First-principles data

1. Pd2NiSiGe3 in Cm, #8: HSE06 hybrid DFT (remark: doubtful: it includes the strain energy of another functional's geometry) excess enthalpy over a mechanical mixture of R-3m Pd2NiGe4 and R-3m Pd2NiSi4 7.300 meV per atom